We ran r²SCAN on W4C3O2 (R-3m) and found that its enthalpy of formation is -0.80 eV per atom.
We ran r²SCAN on WReO6 (C2) and found that its enthalpy of formation is -1.93 eV per atom.